Simulation summary

LaYCl₆ (P6̄, #174)
functional: PBEsol
remark: doubtful: the cell and its end members may not have kept one structure
energy of mixing from LaCl3 and YCl3 in the P63/m structure: 11.16 meV/atom